Computed values

GGA-PBE gives ZrV2N3 [I4/mmm] an electronic density of states near the Fermi level (within about 0.2 eV) of 0.678 states/eV per atom.